DFT results

When strontium titanium oxide (Pm-3m, cubic) (at the lattice parameters of SrZrO3) is calculated with LDA (remark: doubtful), the direction-averaged hole mass m_h (harmonic mean) is 1.242 m_0.
We ran LDA on Al2SbAs (F-43m) and found that its direction-averaged hole mass m_h (harmonic mean) is 0.182 m_0.
We ran PBE on SrPbTi2O6 (Amm2, orthorhombic) (remark: doubtful) and found that its direction-averaged hole mass m_h (harmonic mean) is 1.506 m_0.
We ran LDA on ordered Ga0.2Al0.8P (Imm2, orthorhombic) (uniaxial strain ∥ [010]: +0.5%) and found that its direction-averaged hole mass m_h (harmonic mean) is 0.306 m_0.
When ScGaN2 (P3m1) (+1.5% biaxial strain in the (11-20) plane) is calculated with SCAN (remark: doubtful), the direction-averaged hole mass m_h (harmonic mean) is 2.649 m_0.
When disodium metasilicate (Cmc2_1, orthorhombic) (biaxially strained by -1.2% in the (010) plane) is calculated with revPBE (remark: doubtful), the direction-averaged hole mass m_h (harmonic mean) is 3.293 m_0.
We ran PBE on Cu2AlGaO4 (P-3m1) (-1% biaxial strain in the (0001) plane) (remark: doubtful) and found that its direction-averaged hole mass m_h (harmonic mean) is 4.051 m_0 and its mean in-plane stress (negative in compression) is -2.855 GPa.
We ran mBJ on Ga2AlP2N (P3m1, trigonal) and found that its direction-averaged hole mass m_h (harmonic mean) is 0.334 m_0.
When phosphorus(V) chloride (P2_1/c, monoclinic) is calculated with optB88-vdW, the direction-averaged hole mass m_h (harmonic mean) is 3.369 m_0.
When ZrTiCl8 (P2) is calculated with PBE+D3(BJ) (remark: doubtful), the direction-averaged hole mass m_h (harmonic mean) is 1.993 m_0.
When Na3AlP2 (C2/c) is calculated with PBEsol (remark: doubtful: it relaxed to a cell whose proportions differ from the given one's by over 8%), the direction-averaged hole mass m_h (harmonic mean) is 1.530 m_0.
We ran PBEsol on NaAg3I4 (P-43m, cubic) and found that its direction-averaged hole mass m_h (harmonic mean) is 0.520 m_0, its Hill-averaged shear modulus G_H is 3.79 GPa, its modulus of elasticity (Hill average) is 10.83 GPa, its stiffness matrix element C11 is 28.89 GPa and its stiffness matrix element C12 is 23.89 GPa.
We ran PBE on ordered LiTa0.5Nb0.5O3 (R3, rhombohedral) and found that its direction-averaged hole mass m_h (harmonic mean) is 1.814 m_0.
When KYTi2O6 (P4/mmm, tetragonal) (at 3 GPa) is calculated with PBE (remark: doubtful), the direction-averaged hole mass m_h (harmonic mean) is 1.172 m_0.
We ran PBE on ordered BaZr0.5Ti0.5O3 (Pmm2, orthorhombic) (remark: doubtful) and found that its direction-averaged hole mass m_h (harmonic mean) is 1.361 m_0.
We ran LDA on ScPtSb (F-43m, cubic) (at the lattice parameters of ScNiSb) and found that its direction-averaged hole mass m_h (harmonic mean) is 0.304 m_0.
When ordered AlP0.75As0.25 (R3m, rhombohedral) (sheared by +1.5% between the [0001] and [11-20] axes) is calculated with PBE+D3(BJ), the direction-averaged hole mass m_h (harmonic mean) is 0.348 m_0, the elastic strain energy is 0.602 meV per atom and the τ is 0.615 GPa.
When Li3Al2NiO6 (C2/m) is calculated with PBEsol (remark: doubtful), the direction-averaged hole mass m_h (harmonic mean) is 3.378 m_0.
When AlScO3 (Pm-3m, cubic) is calculated with vdW-DF, the direction-averaged hole mass m_h (harmonic mean) is 0.674 m_0.
When a freestanding sheet of gallium(II) telluride is calculated with r2SCAN, the direction-averaged hole mass m_h (harmonic mean) is 0.338 m_0.
We ran PBE on orthorhombic gadolinium scandium oxide (uniaxial strain ∥ [100]: +3%) and found that its direction-averaged hole mass m_h (harmonic mean) is 0.994 m_0, its maximum local spin moment is 6.777 Bohr magnetons, its elastic strain energy is 7.764 meV per atom and its axial stress under uniaxial loading (tensile positive) is 6.683 GPa.
When ScBi2SbTe6 (R3m, rhombohedral) (biaxially strained by +2.4% in the (0001) plane) is calculated with LDA, the direction-averaged hole mass m_h (harmonic mean) is 0.123 m_0.
When gamma-Si3N4 (Fd-3m) (+1.6% biaxial strain in the (110) plane) is calculated with PBEsol (remark: doubtful), the direction-averaged hole mass m_h (harmonic mean) is 0.755 m_0.
We ran PBE on ordered Sn0.75Ge0.25O2 (P2, monoclinic) (remark: doubtful) and found that its direction-averaged hole mass m_h (harmonic mean) is 0.986 m_0.
When MgCd2Zn3O6 (C222, orthorhombic) (biaxially strained by -1% in the (010) plane) is calculated with PBE, the direction-averaged hole mass m_h (harmonic mean) is 0.362 m_0, the elastic strain energy is 0.832 meV per atom and the mean in-plane stress (negative in compression) is -0.834 GPa.
We ran r2SCAN on cesium scandium double molybdate (P-3m1, trigonal) (uniaxial strain ∥ [1-100]: +1%, transverse dimensions constant) (remark: doubtful) and found that its direction-averaged hole mass m_h (harmonic mean) is 3.563 m_0.
We ran PW91 on ordered Ga0.4Al0.6P (I-4m2, tetragonal) (at 6 GPa) and found that its direction-averaged hole mass m_h (harmonic mean) is 0.304 m_0.
We ran r2SCAN on low kalsilite (KAlSiO4) and found that its direction-averaged hole mass m_h (harmonic mean) is 1.999 m_0.
When Ruddlesden–Popper Ba3Zr2O7 (sheared by +1.5% between the [110] and [001] axes) is calculated with optB88-vdW, the direction-averaged hole mass m_h (harmonic mean) is 1.369 m_0, the elastic strain energy is 0.568 meV per atom and the τ is 0.725 GPa.
When BaSr2Sn3O9 (P4/mmm, tetragonal) (biaxially strained by +3% in the (001) plane) is calculated with PBEsol (remark: doubtful), the direction-averaged hole mass m_h (harmonic mean) is 1.086 m_0 and the elastic strain energy is 22.60 meV per atom.
We ran LDA on tetragonal barium titanium oxide (P4mm, tetragonal) (uniaxial strain ∥ [001]: -1.5%) (remark: doubtful) and found that its direction-averaged hole mass m_h (harmonic mean) is 1.201 m_0.
When ordered SrHf0.5Zr0.5O3 (I4/m, tetragonal) is calculated with BLYP (remark: doubtful), the direction-averaged hole mass m_h (harmonic mean) is 2.386 m_0.